Crystal, System, Theory, Remark, Shortest bond from adsorbate I to surface Ga [Å], Shortest bond from adsorbate Si to surface O [Å], Largest change in I-Si bond length on adsorption [Å], Largest change in Si-H bond length on adsorption [Å]
SiH2I2 on clean β-Ga2O3(010), 0.73 intact molecules per nm², r²SCAN+rVV10, "partly dissociated, with a bond stretched by over 18%; the surface is metastable, as it has a lower form; at best metastable, as a reacted form is lower in r2SCAN+rVV10", 2.59, 1.65, 0.541, -0.017